Simulation summary

Formula & System & Functional & Remark & Hf 4f7/2 BE shift from the substrate signal [eV] & Hf 4f7/2 initial-state shift vs. the substrate line [eV] & ΔBE_final(Hf 4f7/2) vs. substrate peak [eV] \\
\hline
amorphous HfO$_2$ with 6.7 F atoms/nm² & surface Hf atom (bonded to 5 O and F, and to Cl of the adsorbate; 3.3 Å below the adsorbate-free surface's top heavy atom) beside intact adsorbed BCl3, surface coverage 0.84 nm⁻² & r²SCAN ΔSCF on r²SCAN+rVV10 geometries & its lab check passed, but had no case like this; one small patch, and a learned potential made the glass; the surface is metastable, as it has a lower form; less sure for a transition metal in a compound & 0.84 & 0.79 & 0.05 \\